DFT results

## non-crystalline SiO₂ with 4.1 surface OH groups per square nanometer, reaction O-[C4H12NSi]* + TiCl4 → O-TiCl3* + [C4H12NSi]Cl at a full inhibitor layer of bis(dimethylamino)dimethylsilane (bound by SiMe2(NMe2)2 + H* → SiC4H12N* + C2H7N; 2.1 per nm²), less one molecule per cell,, slab cell with a surface area of 1.45 nm²
optB88-vdW//r2SCAN+rVV10 results
remark: not checked against measurements; one patch of a glass that a learned potential made; the reference layer relaxed to a lower form; the slab has a lower form
apparent barrier (transition state vs. separated reactants): 1.10 eV
barrier height measured from the adsorbed state: 1.61 eV
ΔEr for forming the adsorbed products from the non-interacting reactants: -0.10 eV
ΔEr for non-interacting reactants going to non-interacting products: 0.44 eV